compound & system & method & remark & electric quadrupole coupling constant C_Q of the O-17 nucleus [MHz] \\
\hline
InGaZnO$_4$ (amorphous, low density, 5.24 g/cm³) & O atom (bonded to 2 In and 2 Zn at 1.95 to 2.26 Å), pristine structure from quench run 8 & LAK on r2SCAN geometries & such values missed their lab check; a learned potential made the glass & -1.40 \\